First-principles data

Calculations on the reaction PH3(g) → PH2* + H* (dissociative adsorption) at the two atoms of one dimer (bare Si and bare Si) on clean Si(001)-(2×1) surface, εxx = εyy = −1.5% (A = 2.29 nm² per surface cell) with HSE06-D3(BJ)//r2SCAN+rVV10 (remark: not checked against measurements) yield an adsorption energy before reaction (negative if bound) of -1.45 eV and a reaction energy with the separated reactants as the zero of energy, to the product of -2.40 eV.
Calculations on the reaction H2S → SH* + H* (dissociative adsorption) on adsorbate-free α-quartz SiO2(0001) slab capped by siloxane linkages (in-plane supercell area of 1.44 nm²) with rev-vdW-DF2//r2SCAN+rVV10 (remark: not checked against measurements) yield a reactant adsorption energy (negative if bound) of -0.17 eV.